When Zn in the Cu matrix is calculated with r2SCAN, the d(SFE)/dc is -2.18 mJ/m² per at.%, the γ_SFE (pure host metal) is 51.1 mJ/m² and the lattice volume expansion per solute atom is 1.91 Å3.